Calculated properties

DFT-r2SCAN predicts that an Au-for-Cu substitution (next to 7 Cu, 2 Ni and 3 Zn) in Zn4Cu7Ni (P-1, #2) (substitution level 1/14) has a substitution energy of 0.0 eV. BLYP predicts that In substituting for Zn in Cu2ZnSiSSe3 (Cm) (1 in 4) (remark: doubtful: it includes the strain energy of another functional's geometry) has a substitution energy of 1.0 eV. MACE-MPA-0 (machine-learned potential) gives a Cl-for-Se substitution (site 2 of 4) in MoWTa2Se8 (P-6m2, #187) (substitution level 1/32) (remark: doubtful: it includes the strain energy of another functional's geometry) a substitution energy of 0.6 eV. BEEF-vdW gives Pb substituting for Bi in MgIn8Bi6 (R-3) (1 in 12) a substitution energy of 0.2 eV. rVV10 gives a Sb-for-Se substitution in BSeS (P-1, #2) (substitution level 1/12) a substitution energy of 1.1 eV. DFT-r2SCAN predicts that a Te-for-I substitution (site 2 of 2) in TlScK2I6 (R3, #146) (substitution level 1/24) has a substitution energy of 2.1 eV. PET-OMat-S (machine-learned potential) gives a C-for-P substitution in CoTa4P (P4/mcc, #124) (substitution level 1/4) a substitution energy of 2.2 eV. DFT-PBEsol predicts that Ge substituting for Bi (3-fold site) in LuBiO3 (Cc) (1 in 8) has a substitution energy of 0.5 eV. DFT-HSE06 gives Si substituting for Ga in Sr5Ga2Bi (Fmmm) (1 in 8) a substitution energy of -0.3 eV. DFT-r2SCAN gives a Pb-for-Mo substitution (site 2 of 3) in Mo7Nb9 (Pm-3m, #221) (substitution level 1/14) a substitution energy of 1.2 eV. r2SCAN+rVV10 gives an In-for-Au substitution in Al3Au2PtZr2Hf (Amm2, #38) (substitution level 1/8) a substitution energy of 1.2 eV. r2SCAN+D3(BJ) predicts that a Sn-for-Ca substitution in orthorhombic CaGe2O5 (substitution level 1/4) has a substitution energy of 6.1 eV. vdW-DF-C09 gives a Cu-for-Co substitution (6-fold site) in Al5Co2 (P6_3/mmc, #194) (substitution level 1/8) (remark: doubtful: it includes the strain energy of another functional's geometry) a substitution energy of 1.6 eV. DFT-r2SCAN predicts that In substituting for Ca in CaCuO2 (P4/mmm) (1 in 8) has a substitution energy of 3.5 eV. r2SCAN+rVV10 predicts that a Sn-for-Ga substitution in GaCr4Nb (F-43m, #216) (substitution level 1/4) has a substitution energy of 0.2 eV. DFT-PBEsol gives Cs substituting for Ba (site 1 of 2) in 4H-BaRuO3 (P63/mmc) (1 in 8) (remark: doubtful: two programs disagree under PBEsol) a substitution energy of 3.3 eV. DFT-HSE06 gives a Ge-for-Al substitution (next to 6 Al and 6 Ta) in Al2Ta5TiC4 (P3m1, #156) (substitution level 1/8) a substitution energy of 0.6 eV. DFT-r2SCAN gives a Ti-for-vanadium substitution in WV (Pm-3m, #221) (substitution level 1/16) a substitution energy of 0.5 eV. DFT-r2SCAN predicts that Zr substituting for Lu in LuMoO4 (C2/c) (1 in 4) has a substitution energy of 0.7 eV. DFT (LDA) gives a Ga-for-Ni substitution in CrB-type NiB (substitution level 1/12) (remark: doubtful: it includes the strain energy of another functional's geometry) a substitution energy of 3.0 eV. DFT-HSE06 gives a N-for-C substitution (site 5 of 6) in TiTa2Si3C6 (P3m1, #156) (substitution level 1/18) a substitution energy of -1.7 eV. DFT-HSE06 predicts that Mg substituting for Bi in PtPdAuBi (F-43m) (1 in 8) has a substitution energy of -1.2 eV. optB88-vdW gives Au substituting for Pd in ZrPdAs (P63/mmc) (1 in 12) (remark: doubtful: it includes the strain energy of another functional's geometry) a substitution energy of 1.0 eV. DFT-PBEsol gives a Sc-for-Ca substitution in Pt3RhCa2Si4 (C222, #21) (substitution level 1/6) a substitution energy of -0.1 eV. DFT (LDA) predicts that an Os-for-Ir substitution in IrMoO6 (P4/mnc, #128) (substitution level 1/4) (remark: doubtful: it includes the strain energy of another functional's geometry) has a substitution energy of -2.5 eV. PET-OMat-S (machine-learned potential) gives K substituting for Cs in CsRbZn2P2 (P-3m1) (1 in 4) a substitution energy of 0.0 eV. DFT-PBEsol predicts that a S-for-O substitution (site 4 of 4) in BaH2O7Br2 (C2/c, #15) (substitution level 1/14) has a substitution energy of 2.1 eV. DFT-r2SCAN gives a Co-for-Mn substitution in MnInCu2Se4 (I-42m, #121) (substitution level 1/4) a substitution energy of 1.2 eV. r2SCAN+SOC predicts that an Au-for-Zr substitution in AlB2-type ZrB2 (P6/mmm, #191) (substitution level 1/8) has a substitution energy of 6.6 eV. DFT-HSE06 predicts that V substituting for Hf in GeHfO3 (R3m) (1 in 9) has a substitution energy of 3.5 eV. SOGGA predicts that a K-for-Ti substitution in RhTi2 (I4/mmm, #139) (substitution level 1/18) has a substitution energy of 5.8 eV. DFT-r2SCAN gives a Re-for-Mn substitution in AlAu2Mn (P4/mmm, #123) (substitution level 1/8) (remark: not the ground state; doubtful) a substitution energy of 2.5 eV.